near-interface oxygen vacancy in a-Al2O3/a-InGa3Zn2O8, site in the amorphous InGa3Zn2O8 film, 1.6 Å off interface 2, bonds to 1 gallium and 2 zinc
functional: TASK
remark: one site in one model; the glass itself may hold the carrier; includes a wider rearrangement of the stack; a lower structure may be missing; the same calculation in HSE06 missed its lab check
defect level (+2/0) above EV of a-InGa3Zn2O8: 2.70 eV

interstitial H near the interface of amorphous HfO2 on amorphous InGa3Zn2O8, 6.0 Å into the amorphous HfO2 from interface 2, bonded to 1 O at charge +1, bonded to 2 Hf at charge -1
functional: HISS
remark: one site in one model; one charge is only metastable; not converged with the cell's size; the same calculation in HSE06 missed its lab check
defect level (+1/0) above EV of a-InGa3Zn2O8: 6.32 eV
defect level (+1/-1) above EV of a-InGa3Zn2O8: 4.26 eV